First-principles data

We ran strained cells' stresses (r²SCAN) on MgHgTe2 (I-42d) (temperature: 600, bands: hse06, carriers: holes, doping: 19) and found that its longitudinal elastic constant c_l (input to AMSET) is 56 GPa. We ran strained cells' stresses (r²SCAN+rVV10) on Ca₃Ga₂P₄ (C2/c, No. 15) and found that its longitudinal elastic constant c_l (input to AMSET) is 113 GPa. When Se₄SnZr (Imm2, No. 44) (temperature: 600, bands: hse06, carriers: holes, doping: 19) is calculated with strained cells' stresses (r²SCAN+rVV10), the longitudinal elastic constant c_l (input to AMSET) is 49 GPa. We ran strained cells' stresses (r²SCAN) on SrMg2P2 (P-3m1) and found that its longitudinal elastic constant c_l (input to AMSET) is 119 GPa. When CdMg₂Se₄Zn (I4̄2m, No. 121) is calculated with strained cells' stresses (r²SCAN+rVV10), the longitudinal elastic constant c_l (input to AMSET) is 80 GPa. When Na3InO3 (P21/c) (temperature: 900, bands: hse06, carriers: electrons, doping: 19) is calculated with strained cells' stresses (r²SCAN), the longitudinal elastic constant c_l (input to AMSET) is 84 GPa. We ran strained cells' stresses (r²SCAN+rVV10) on Al₄Sb₂SnTe (I4̄2m, No. 121) and found that its longitudinal elastic constant c_l (input to AMSET) is 91 GPa. When CuGaS₄Zn₂ (I4̄2m, No. 121) is calculated with strained cells' stresses (r²SCAN+rVV10), the longitudinal elastic constant c_l (input to AMSET) is 134 GPa. When disodium metasilicate (Na₂SiO₃) (Cmc2₁, No. 36) is calculated with strained cells' stresses (r²SCAN), the longitudinal elastic constant c_l (input to AMSET) is 122 GPa. We ran strained cells' stresses (r²SCAN+rVV10) on Ge₃ScTe₆ (P1̄, No. 2) (temperature: 600, bands: hse06, carriers: holes, doping: 19) and found that its longitudinal elastic constant c_l (input to AMSET) is 42 GPa. We ran strained cells' stresses (r²SCAN+rVV10) on MgTe (F-43m) and found that its longitudinal elastic constant c_l (input to AMSET) is 56 GPa. When SrLa2Se4 (I-42d) is calculated with strained cells' stresses (r²SCAN+rVV10), the longitudinal elastic constant c_l (input to AMSET) is 106 GPa. When BiRhSe (P2₁3, No. 198) is calculated with strained cells' stresses (r²SCAN), the longitudinal elastic constant c_l (input to AMSET) is 195 GPa. When BaHfN₂ (P4/nmm, No. 129) is calculated with strained cells' stresses (r²SCAN), the longitudinal elastic constant c_l (input to AMSET) is 172 GPa. We ran DFT-r2SCAN on CsGaS₂-mC16 (temperature: 600, carriers: electrons, doping: 19) and found that its longitudinal elastic constant c_l (input to AMSET) is 27 GPa. We ran strained cells' stresses (r²SCAN+rVV10) on BaP₂ (P2₁/c, No. 14) and found that its longitudinal elastic constant c_l (input to AMSET) is 74 GPa. We ran strained cells' stresses (r²SCAN) on lanthanum orthotantalate (LaTaO₄) (Cmc2₁, No. 36) and found that its longitudinal elastic constant c_l (input to AMSET) is 237 GPa. We ran strained cells' stresses (r²SCAN+U) on O₁₄Pb₅Ti₅ (P1, No. 1) and found that its longitudinal elastic constant c_l (input to AMSET) is 102 GPa. When rock-salt rubidium bromide is calculated with strained cells' stresses (r²SCAN), the longitudinal elastic constant c_l (input to AMSET) is 23 GPa. We ran strained cells' stresses (r²SCAN+rVV10) on Bi₂OS₂ (P4/nmm, No. 129) and found that its longitudinal elastic constant c_l (input to AMSET) is 113 GPa. We ran strained cells' stresses (r²SCAN+rVV10) on zinc telluride (ZnTe) (temperature: 900, bands: hse06, carriers: electrons, doping: 19) and found that its longitudinal elastic constant c_l (input to AMSET) is 86 GPa. We ran strained cells' stresses (r²SCAN+rVV10) on AsGaSZn (R3m, No. 160) and found that its longitudinal elastic constant c_l (input to AMSET) is 132 GPa. When In₂Se₄Te (I4/m, No. 87) is calculated with strained cells' stresses (r²SCAN+rVV10), the longitudinal elastic constant c_l (input to AMSET) is 51 GPa. When SiTe2 (C2/c) is calculated with strained cells' stresses (r²SCAN+rVV10), the longitudinal elastic constant c_l (input to AMSET) is 39 GPa. We ran strained cells' stresses (r²SCAN) on PtSnSe (P213) and found that its longitudinal elastic constant c_l (input to AMSET) is 198 GPa. We ran strained cells' stresses (r²SCAN) on sodium monophosphide (NaP) (P2₁2₁2₁, No. 19) and found that its longitudinal elastic constant c_l (input to AMSET) is 50 GPa. When Bi₂F₄O (C2/c, No. 15) is calculated with strained cells' stresses (r²SCAN), the longitudinal elastic constant c_l (input to AMSET) is 94 GPa. When AgBaFTe (P4/nmm, No. 129) is calculated with strained cells' stresses (r²SCAN+rVV10), the longitudinal elastic constant c_l (input to AMSET) is 74 GPa. We ran strained cells' stresses (r²SCAN) on CuLiO (I4/mmm, No. 139) and found that its longitudinal elastic constant c_l (input to AMSET) is 128 GPa. We ran strained cells' stresses (r²SCAN) on Cd₂K₃O₆Sb (C2/m, No. 12) (temperature: 300, bands: hse06, carriers: electrons, doping: 19) and found that its longitudinal elastic constant c_l (input to AMSET) is 148 GPa. When mercury(I) tungstate (Hg₂WO₄) (C2/c, No. 15) is calculated with strained cells' stresses (r²SCAN+U), the longitudinal elastic constant c_l (input to AMSET) is 91 GPa. We ran strained cells' stresses (r²SCAN) on LiZn2F5 (Cmcm) and found that its longitudinal elastic constant c_l (input to AMSET) is 106 GPa.